Computed values

compound, symmetry, case, functional, a-axis lattice constant [Å], lattice constant b [Å], lattice parameter c [Å], calculated density [g/cm3], average nearest-neighbor distance [Å], minimum distance from Cr to its nearest neighbors [Å]
VCrSe₂, C2/m, +2.4% uniaxial strain parallel to [010], PBE, 6.206, 3.959, 5.952, 5.928, 2.570, 2.556